[r2SCAN+rVV10] Ti₅Te₄ (I4/m), NSP calculation: bulk modulus = 75 GPa
[hybrid DFT (HSE06)] ZrSnO₄ (Cmmm): calculated least direct gap = 3.96 eV, density = 6.10 g/cm³, energy above competing phases = 35 meV/atom